Calculated properties

We ran r2SCAN on the HfTlS2F(0 1 0) surface (P2_1/m) (film thickness 3.6 Å) and found that its ionisation energy is 6.5 eV.